Calculated properties

Compound; Theory; Remark; Result
SrHfxSn1−xO3 (x = 0.5)/KxAg1−xTaO3 (x = 0.5) interface, coherently strained to (001)-oriented K0.5Ag0.5TaO3; a dielectric-dependent hybrid + spin-orbit coupling; -; "valence-band edge of the first layer above that of the second layer -0.825 eV; calculated Eg(first layer) 7.025 eV; calculated Eg(second layer) 3.584 eV"
β-Al1.25In0.25Ga0.5O3/β-(AlxGa1−x)2O3 (x = 0.25) interface, coherently strained to (001)-oriented β-Al0.5Ga1.5O3; a dielectric-dependent hybrid + spin-orbit coupling; this method failed a lab check: barrier for holes; valence-band edge of the first layer above that of the second layer -0.177 eV
InxAl1−xN (x = 0.25)/In0.0625Al0.0625Ga0.875N interface, coherently strained to (0001)-oriented GaN; HSE06 + spin-orbit coupling; this method failed a lab check: barrier for holes; valence-band edge of the first layer above that of the second layer -0.290 eV
BaHfxTi1−xO3 (x = 0.5)/SrSnO3 interface, coherently strained to (001)-oriented BaHf0.5Ti0.5O3; a dielectric-dependent hybrid + spin-orbit coupling; -; "valence-band edge of the first layer above that of the second layer 0.523 eV; calculated Eg(first layer) 4.217 eV; calculated Eg(second layer) 4.119 eV"
KTaxNb1−xO3 (x = 0.25)/KTaO3 interface, coherently strained to (001)-oriented SrTiO3; a dielectric-dependent hybrid + spin-orbit coupling; -; "valence-band edge of the first layer above that of the second layer 0.158 eV; calculated Eg(first layer) 3.118 eV; calculated Eg(second layer) 3.854 eV"
MgxZn1−xO (x = 0.1875)/MgxZn1−xO (x = 0.0625) interface, coherently strained to (10−10)-oriented GaN; HSE06 + spin-orbit coupling; this method failed a lab check: barrier for holes; valence-band edge of the first layer above that of the second layer -0.092 eV
AlxGa1−xN (x = 0.1875)/InxGa1−xN (x = 0.0625) interface, coherently strained to (0001)-oriented GaN; HSE06 + spin-orbit coupling; this method failed a lab check: barrier for holes; valence-band edge of the first layer above that of the second layer -0.224 eV
Al0.5625Ga0.4375As0.625P0.0625Sb0.3125/Hg0.125Mg0.875S0.125Se0.875 on Hg0.4375Cd0.5625S(110); HSE06 + spin-orbit coupling; -; "valence-band edge of the first layer above that of the second layer 1.690 eV; calculated Eg(first layer) 1.333 eV; calculated Eg(second layer) 2.697 eV"